CdSe, (110) film, approx. thickness 8 Å, Te instead of the outermost Se by DFT (PBE) -> electron work function 4.66 eV
rock-salt TiN in Fm-3m, (001) face, 6.3 Å thick film by PET-MAD-S 1.6 (machine-learned potential) -> surface energy per unit area 1.32 J/m^2
hexagonal WSiC<sub>2</sub> in P6<sub>3</sub>mc, neutral antisite silicon on the carbon sublattice (SiC) (next to 3 Si and 1 W), pure-element reservoirs, 32-atom supercell by AM05 (remark: doubtful: it includes the strain energy of another functional's geometry) -> ΔE<sub>f</sub> 1.92 eV
trigonal InGaSeTe in P3m1, sheet, thickness of 2 layers by PBE+D3 (remark: doubtful) -> E<sub>vac</sub> − E<sub>VBM</sub> 5.19 eV
monoclinic WCrSi<sub>4</sub> in C2/m, (100) face, 11.5 Å thick film by DFT (PBE) (remark: doubtful: it includes the strain energy of another functional's geometry) -> surface energy per unit area 2.36 J/m^2
Ga2SbBi in I-42d, (110) surface, 6.7 Å film by hybrid DFT (HSE06) -> E<sub>vac</sub> − E<sub>VBM</sub> 4.61 eV
α-Ga<sub>2</sub>O<sub>3</sub>, (0001) face, 4.5 Å thick film by DFT (PBE) -> surface energy per unit area 0.97 J/m^2
trigonal TaMoS<sub>3</sub>Se in P3m1, neutral antisite molybdenum on the tantalum sublattice (MoTa), pure-element reservoirs, 24-atom supercell by rev-vdW-DF2 -> ΔE<sub>f</sub> 0.48 eV
LaNiBP in P4/nmm, (100) surface, 12.1 Å film by DFT (PBEsol) -> nearest-neighbor distance averaged over all atoms 2.157 Å, separation of the film's two opposite outermost atomic planes 10.70 Å, minimum distance between any two atoms 1.882 Å
monoclinic InGaS<sub>3</sub> in Cm, (010) face, 3.8 Å thick film by DFT (PBE) -> EA 3.94 eV
Ga2Al3AsSb4 in Imm2 by DFT (PBE) -> isotropic aggregate V<sub>P</sub> 4.488 km s⁻¹, transverse sound velocity v<sub>t</sub> of the polycrystalline aggregate 2.599 km s⁻¹, Debye characteristic temperature from elastic data 280.1 K
MnP-type PtSi, (001) face, 12.0 Å thick film by DFT (PBEsol) -> density of electronic states g(E) within roughly 0.2 eV on either side of the Fermi level 0.332 states/eV per atom